Computed values

| formula | space group | functional | result |
|---|---|---|---|
| C10H18N8NiO2 | P-1 | r2SCAN with spin–orbit coupling | VB spin splitting 0.00 meV; spin-splitting coefficient αVB 0.00 eV Å; spin splitting ΔCB 0.00 meV; SOC-induced spin-splitting parameter α (conduction band) 0.00 eV Å |
| LaCrO4F | C2/m | r2SCAN with spin–orbit coupling | VB spin splitting 0.00 meV; spin-splitting coefficient αVB 0.00 eV Å; spin splitting ΔCB 0.00 meV; SOC-induced spin-splitting parameter α (conduction band) 0.00 eV Å |
| C11H7Cl2NS | P21 | r2SCAN with spin–orbit coupling | VB spin splitting 1 meV; spin splitting ΔCB 0.00 meV |
| K2UTeO7 | P21/c | r2SCAN with spin–orbit coupling | VB spin splitting 0.00 meV; spin-splitting coefficient αVB 0.00 eV Å; spin splitting ΔCB 0.00 meV; SOC-induced spin-splitting parameter α (conduction band) 0.00 eV Å |